Q: What does RPBE give for Ni substituting for Al at the Σ5 (310)[001] symmetric tilt grain boundary in θ-CuAl2 (number of solute atoms per unit GB area = 1.1 nm⁻²) (remark: not checked against measurements; may include another fault beside the boundary)?
A: The segregation energy from the same sort of site in bulk CuAl2 (negative if bound) (most stable site) is -0.91 eV.